DFT results

Formula; Symmetry; Theory; net magnetic moment μ [Bohr magnetons per atom]
orthorhombic Sr2Si5; Amm2; DFT (r2SCAN); 0.00